First-principles data

α-cristobalite SiO2(101) with a single-silanol density of 4.9 nm⁻², band of the antisymmetric N-C stretch of CH3 bonded to N (mixed with the rock of CH3 bonded to N; one mode per cell) at the reacting site after the step O-Hf(C5H5)(NMe2)2* → O-HfH(C5H5)(NMe2)* + MeN=CH2 (earlier: HfCp(NMe2)3 binds at O-H and loses NMe2 as HNMe2), A_cell = 1.6 nm²; rev-vdW-DF2 (remark: such values missed their lab check in r2SCAN+rVV10; the product may have lower forms); band position (harmonic approximation) 1151 cm⁻¹